Calculated properties

compound, symmetry, case, method, remark, result
(001)-oriented SrMgGe3 surface, No. 63, d_slab = 8.1 Å, optB88-vdW, -, density of states within about 0.2 eV of the Fermi level 0.435 states/eV per atom
(11-20)-oriented CaAu2Al surface, No. 166, d_slab = 8.9 Å, SG4, doubtful, density of states within about 0.2 eV of the Fermi level 0.637 states/eV per atom
(0001)-oriented Pd3AuSn2Sb6 surface, No. 148, d_slab = 7.5 Å, DFT-PBEsol, -, density of states within about 0.2 eV of the Fermi level 0.496 states/eV per atom
(001)-oriented Ti4MnSe8 surface, No. 216, d_slab = 10.4 Å, DFT-r2SCAN, -, density of states within about 0.2 eV of the Fermi level 0.334 states/eV per atom; spin polarisation near the Fermi level 89.21 %; largest spin moment on one atom 4.375 μB
(010)-oriented La6PAs5 surface, No. 12, d_slab = 12.9 Å, DFT-PBEsol, -, density of states within about 0.2 eV of the Fermi level 0.254 states/eV per atom
(110)-oriented HfTe2Cl2 surface, No. 12, d_slab = 10.7 Å, DFT-HSE06, doubtful, density of states within about 0.2 eV of the Fermi level 0.194 states/eV per atom
Mo4InGeC2, No. 187, -, HISS, -, density of states within about 0.2 eV of the Fermi level 0.433 states/eV per atom
(110)-oriented B2 BeCu surface, -, d_slab = 15.1 Å, DFT-HSE06, -, density of states within about 0.2 eV of the Fermi level 0.240 states/eV per atom
(100)-oriented Sc5SiSe4 surface, No. 87, d_slab = 4.3 Å, DFT-PBEsol, -, density of states within about 0.2 eV of the Fermi level 0.578 states/eV per atom
La3Pd2Au3, Cmcm, "(010) surface, 10.5 Å film", WC, -, density of states within about 0.2 eV of the Fermi level 0.718 states/eV per atom
Fe2NiTe2, No. 72, "atomically thin sheet, 1-layer-thick film", BEEF-vdW, -, density of states within about 0.2 eV of the Fermi level 0.941 states/eV per atom; spin polarisation near the Fermi level -25.08 %; largest spin moment on one atom 2.681 μB
Au2Ga5, -, "(001)-oriented slab, around 10 Å in thickness, indices relative to the ordered structure's axes, outermost Au exchanged for Cu", DFT-HSE06, doubtful, density of states within about 0.2 eV of the Fermi level 0.229 states/eV per atom
SnGeTe3, No. 46, -, HSE12, -, density of states within about 0.2 eV of the Fermi level 0.300 states/eV per atom
Pt3AuZn4, P4/mmm, "(110) surface, 6.0 Å film", DFT-PBEsol, doubtful, density of states within about 0.2 eV of the Fermi level 0.380 states/eV per atom
(110)-oriented Zr4FeGa surface, No. 124, d_slab = 13.7 Å, N12, -, density of states within about 0.2 eV of the Fermi level 1.105 states/eV per atom
La3As2S, Immm, -, DFT-HSE06, -, density of states within about 0.2 eV of the Fermi level 0.251 states/eV per atom
TaTiSi2, R-3m, "(11-20) surface, 3.6 Å film", BLYP, -, density of states within about 0.2 eV of the Fermi level 0.660 states/eV per atom
hcp Al, P63/mmc, "(10-11) surface, 10.9 Å film", rev-vdW-DF2, -, density of states within about 0.2 eV of the Fermi level 0.479 states/eV per atom
(010)-oriented TaRh2 surface, No. 65, d_slab = 6.0 Å, DFT-HSE06, -, density of states within about 0.2 eV of the Fermi level 0.278 states/eV per atom
CaYIr2Ga, No. 44, -, DFT-PBEsol, -, density of states within about 0.2 eV of the Fermi level 0.537 states/eV per atom; shear modulus (Hill average) 45.45 GPa; Young's modulus (Hill average) 120.9 GPa; Poisson's ratio (Hill average) 0.330; longitudinal speed of sound in a polycrystal 4.271 km/s; transverse speed of sound in a polycrystal 2.152 km/s
(110)-oriented FePdAl2 surface, No. 123, d_slab = 8.3 Å, DFT-r2SCAN, -, density of states within about 0.2 eV of the Fermi level 0.469 states/eV per atom; spin polarisation near the Fermi level -27.63 %; largest spin moment on one atom 2.384 μB
(100)-oriented TaPt2Ni surface, No. 59, d_slab = 8.8 Å, DFT-HSE06, -, density of states within about 0.2 eV of the Fermi level 0.447 states/eV per atom
(001)-oriented NbNi2 surface, No. 139, d_slab = 15.6 Å, DFT-PBEsol, "doubtful: the average over energy may be far from the value at the Fermi level itself, and can even change the other way", density of states within about 0.2 eV of the Fermi level 0.752 states/eV per atom
(110)-oriented Co4Ni surface, No. 87, d_slab = 3.9 Å, DFT-r2SCAN, -, density of states within about 0.2 eV of the Fermi level 0.788 states/eV per atom; spin polarisation near the Fermi level -66.27 %; largest spin moment on one atom 2.091 μB
Hf3Zr3GaBi2, No. 189, -, r2SCAN+rVV10+SOC, -, density of states within about 0.2 eV of the Fermi level 0.351 states/eV per atom
(110)-oriented Sc5ZrRh4 surface, No. 123, d_slab = 9.0 Å, r2SCAN+SOC, doubtful, density of states within about 0.2 eV of the Fermi level 0.729 states/eV per atom
(010)-oriented Zr5In surface, No. 65, d_slab = 6.8 Å, DFT (LDA), -, density of states within about 0.2 eV of the Fermi level 1.845 states/eV per atom
Sc3RhAl3Si2, No. 189, -, DFT-r2SCAN, -, density of states within about 0.2 eV of the Fermi level 0.324 states/eV per atom
(11-20)-oriented Hf2AlC MAX phase surface, -, d_slab = 8.1 Å, DFT (LDA), -, density of states within about 0.2 eV of the Fermi level 0.692 states/eV per atom
(11-20)-oriented Mg6Y2Zr surface, No. 191, d_slab = 8.9 Å, DFT-r2SCAN, -, density of states within about 0.2 eV of the Fermi level 1.132 states/eV per atom
Ir2Rh, I4/mmm, "(101) surface, 10.5 Å film", WC, -, density of states within about 0.2 eV of the Fermi level 1.231 states/eV per atom
(11-20)-oriented Hf2GaN surface, No. 160, d_slab = 6.3 Å, DFT-r2SCAN, -, density of states within about 0.2 eV of the Fermi level 0.546 states/eV per atom